Q: What does r2SCAN give for Ru2SrP2 (I4/mmm)?
A: The energy below which phonons contribute half of the electrical resistivity at 77 K is 12 meV.